## rock-salt HfC [Fm-3m]
r²SCAN results
elastic shear modulus: 195 GPa
elastic modulus: 463 GPa
experiment: shear modulus = 186 GPa (average shear modulus), Young's modulus = 461 GPa (B1 NaCl, 298 K)

## BiNiO4 [I41md]
r²SCAN results
elastic shear modulus: 52 GPa
elastic modulus: 140 GPa

## Sc4MgRh [F-43m]
r²SCAN results
elastic shear modulus: 23 GPa
elastic modulus: 62 GPa

## Mg5GaSn [C2/m]
r²SCAN results
elastic shear modulus: 28 GPa
elastic modulus: 70 GPa

## Ba6As3O2 [I4/mmm]
r²SCAN+rVV10 results
elastic shear modulus: 17 GPa
elastic modulus: 44 GPa

## ZrNbN [P4/nmm]
r²SCAN results
elastic shear modulus: 105 GPa
elastic modulus: 271 GPa

## CsAs3O8 [C2/c]
r²SCAN results
elastic shear modulus: 30 GPa
elastic modulus: 78 GPa

## ZrFeSi [Pnma]
r²SCAN+rVV10 results
elastic shear modulus: 99 GPa
elastic modulus: 246 GPa

## Zr2PCl2 [P-3m1]
r²SCAN+D4 results
elastic shear modulus: 21 GPa
elastic modulus: 52 GPa

## CsCaFe4P4 [P4/mmm]
r²SCAN results
elastic shear modulus: 44 GPa
elastic modulus: 104 GPa

## B2 YIr [Pm-3m]
r²SCAN results
elastic shear modulus: 46 GPa
elastic modulus: 124 GPa

## Cs2K2OCl2 [I4/mmm]
r²SCAN+rVV10 results
elastic shear modulus: 5 GPa
elastic modulus: 15 GPa

## In31OsTe16S32 [Cm]
r²SCAN+rVV10 results
elastic shear modulus: 13 GPa
elastic modulus: 32 GPa

## Sr2Pt3CuSi4 [P-4m2]
r²SCAN results
elastic shear modulus: 49 GPa
elastic modulus: 129 GPa

## SmPt3Zn2 [P6/mmm]
r²SCAN results
elastic shear modulus: 77 GPa
elastic modulus: 201 GPa

## Sr2SmSbO6 [P21/c]
r²SCAN results
elastic shear modulus: 72 GPa
elastic modulus: 184 GPa

## Lu11Y12PdO24(O2)12 [Cm]
r²SCAN results
elastic shear modulus: 68 GPa
elastic modulus: 180 GPa

## BaSr4O5 [R-3m]
r²SCAN+rVV10 results
elastic shear modulus: 55 GPa
elastic modulus: 138 GPa

## Ti5RuNb18O36 [P1]
r²SCAN+U results
elastic shear modulus: 71 GPa
elastic modulus: 185 GPa

## Zr2Fe3Ge [P63/mmc]
GGA-PBEsol results
elastic shear modulus: 96 GPa
elastic modulus: 245 GPa

## Mg2Pt3In [P4/mmm]
r²SCAN+rVV10 results
elastic shear modulus: 62 GPa
elastic modulus: 164 GPa

## Ru5Ir3 [Pmm2]
r²SCAN results
elastic shear modulus: 185 GPa
elastic modulus: 473 GPa

## MnGeI4 [C2/m]
r²SCAN+rVV10 results
elastic shear modulus: 11 GPa
elastic modulus: 27 GPa

## Bi5CoFe4O15 [P1]
r²SCAN results
elastic shear modulus: 27 GPa
elastic modulus: 72 GPa